First-principles data

Formula	Symmetry	System	Method	Remark	Result
substrate-free HfO2 film 5 cation layers thick, cut parallel to the (111) plane of the monoclinic P21/c crystal	-	bare	one-shot HSE06 on r2SCAN+rVV10 orbitals and geometries	not checked against measurements; the k-mesh can miss a band edge	VBM depth below the mean vacuum level of the two faces 7.93 eV; χ (mean of both faces) 2.17 eV; calculated band-gap energy (counting any surface states) 5.76 eV
CaSi2	R-3m	Si on Ca's site paired with one Ca vacancy	PBEsol	not checked against measurements	pair binding energy for Ca vacancy and Si on Ca's site (positive if bound) 0.14 eV
an N dangling bond (backed by three Ga) near the interface of Al2O3 on GaN(0001)	-	1.1 Å into the GaN from interface 2, the N face, (000-1), of GaN against Al2O3, total charge 0, reaction: among the atoms of N• + H2, a step that breaks N-H and forms N-H	LC-ωPBE + transition-state theory with a kT/h prefactor	one path at one site in one model; a more direct path may be much lower; the dangling bond's spin starts on another atom; not checked against measurements	log10 of the ZPE-corrected forward rate constant in s⁻¹ at 125 °C 4.6; log10 of the ZPE-corrected forward rate constant in s⁻¹ at 400 °C 8.2; log10(k_rev/s⁻¹) with zero-point energy correction at 125 °C 4.6; log10(k_rev/s⁻¹) with zero-point energy correction at 400 °C 8.2
a free-standing (101) film of 8 cation layers cut from polar orthorhombic (Pca21) ZrO2	-	polar axis c, with 1 × (O replaced by NH) on each face per 37 Å² cell	r2SCAN+rVV10	not checked against measurements; it may have no barrier to the lower form; only metastable	layer-resolved ECoN, cation layer 7 from the positive (P+) polar surface 6.1; layer-resolved ECoN, cation layer 8 from the positive (P+) polar surface 5.0
4H-silicon carbide	-	B-O pair (B_C–O_C), 4H polytype, charge 0, spin 1/2, on the hexagonal site of C and the quasi-cubic site of C, about Cs symmetry, nucleus: Si with 4 C at 1.88 to 1.89 Å, 2.91 Å from the atom with the most spin	DD-PBE0 on HSE06 geometries	-	Voronoi spin population of the atom 0.030 electrons
Au_5 on single-layer WS2	-	lowest form found, unreacted with the surface	r2SCAN+rVV10	this method missed its lab check	E_b = [n E_adatom/slab − E_cluster/slab − (n − 1) E_slab]/n 1.34 eV; reaction energy for cluster(N) → cluster(N−1) + isolated adatom, all adsorbed 1.41 eV; per-atom energy with the bulk metal as zero 1.51 eV; E_b/n relative to isolated gas-phase atoms (positive = bound) 2.31 eV; energy cost of dividing into two surface-bound clusters with 3 and 2 atoms 1.52 eV
gaseous GaCl2(NHtBu)	-	name: (tert-butylamido)dichlorogallium	PBE0-D3(BJ)//ωB97X-D3(BJ)	not checked against measurements	EA_ad 1.18 eV; VDE of the anion 2.63 eV
interstitial Y in a-SiN:H with 20 at.% H	-	mean over cells' lowest sites	HSE06 on r2SCAN geometries	not checked against measurements; the glass is a bond-switching model; the guest binds to a flaw of the glass in some cells	(+1/0) level relative to the valence band maximum 4.03 eV
clean (110) surface of tungsten	-	reaction [C5H7O2]* + HfCp2Me2 → Me* + [C5H7O2]Hf(C5H5)2Me* (HfCp2Me2 = bis(cyclopentadienyl)dimethylhafnium) at a full inhibitor layer of acetylacetone (enol) (bound by Hacac → C5H7O2* + ½ H2; 2.7 per nm²), 1.48 nm² cell, gas at 10 Pa	transition-state theory on rev-vdW-DF2//r2SCAN+rVV10	not checked against measurements; an unconfirmed saddle; with estimated vibrations	Arrhenius activation energy for reaction from the adsorbed state (250 °C) 2.14 eV; base-10 logarithm of the unimolecular rate constant from the adsorbed state in s⁻¹ at 250 °C -10.6; log10 of the reverse rate constant in s⁻¹ at 250 °C -2.9; base-10 logarithm of the reactive sticking coefficient, 250 °C -24.1
amorphous SiO2 with 4.1 Si-CH3 per nm²	-	C atom (in a molecule with no bond to the surface; bonded to 3 F and C; one of 2 alike) of intact adsorbed hexafluoroacetylacetone (enol), coverage 0.69 per nm²	r2SCAN ΔSCF on r2SCAN+rVV10 geometries	its lab check passed, but had no case like this; one small patch, and a learned potential made the glass; at best metastable, as a reacted form is lower	C 1s core ionization energy (relative to the vacuum level of the surface with no adsorbate, calibrated using one experimental peak) 297.58 eV
pristine Ru(0001) slab	-	band of the rock of CH3 bonded to N (mixed with the antisymmetric N-C stretch of CH3 bonded to N; the 2nd highest in wavenumber of 4 such; 13 modes per cell) at the reacting site after the step Hf(NMe2)4 → Hf(NMe2)3* + NMe2*, 1.0 nm² cell	r2SCAN+rVV10	the product may have lower forms	contribution of the assigned motion to the band 74 %
tetragonal (P42/nmc) ZrO2 with Si on 12.5% of the cation sites, with the dopants filling adjacent cation planes in turn, normal to the polar phase's a axis	-	stress-free, Zr28Si4O64 cell	LDA	not checked against measurements; the tetragonal cell is distorted, and is tetragonal only on average	shortest pseudocubic lattice parameter 5.031 Å; intermediate pseudocubic lattice parameter 5.052 Å; longest cell edge in the pseudocubic setting 5.081 Å
Al_4/α-Al2O3(0001) (clean surface)	-	unreacted with the surface	HSE06+D3(BJ)//r2SCAN+rVV10	the same calculation in r2SCAN+rVV10 missed its lab check; the flat form isn't level	energy of the heaped or upright form less the flat-lying form -0.61 eV
MoP	P-6m2	Co migration by the vacancy mechanism, on P's site, paired with a vacancy of P	RPBE on r2SCAN geometries	not checked against measurements; an upper bound; activation energies built on it missed their lab check	barrier to migration parallel to the (001) plane 1.69 eV; upper bound on the 3D migration barrier 2.86 eV; energy of the highest solute–vacancy exchange transition state above the lowest-energy solute–vacancy pair 0.58 eV
the gas-phase addition OsO4 + HCl → OsO3(OH)Cl	-	-	transition-state theory with Eckart tunneling on PBE0-D3(BJ)//ωB97X-D3(BJ)	not checked against measurements; may be far slower at low pressure	log10 rate constant (cm3 molecule-1 s-1, 100 °C, high-P limit) -23.8; log10 rate constant (cm3 molecule-1 s-1, 200 °C, high-P limit) -21.4; log10 rate constant (cm3 molecule-1 s-1, 300 °C, high-P limit) -19.8; log10 rate constant (cm3 molecule-1 s-1, 400 °C, high-P limit) -18.7
initially bare InP(110), after adsorbing 2.7 H per nm²	-	1.47 nm² cell	r2SCAN+rVV10	from a provisional projection	mean ICOHP of the intact P–In back bonds before modification, for surface P bonded to 1 H of the added atoms -4.80 eV; ⟨ICOHP⟩ of intact P–In backbonds, after modification, surface P with 1 added H -4.27 eV